Computed values

## AlInO₃ (P6₃/mmc)
HSE06 results
net magnetic moment: 0.0 μB/atom

## Ca₂P₂Se₆ (P2₁/c)
r²SCAN+rVV10 results
density: 4.14 g/cm³
energy above competing phases: -94 meV/atom
cohesive energy: 3.84 eV/atom

## TaSnS₂ (P6₃/mmc)
r2SCAN results
spin polarisation of the current, negative for the minority spin: 0.0 %

## MnLi₃OF₃ (P4/nmm)
r2SCAN results
net magnetic moment: 0.0 μB/atom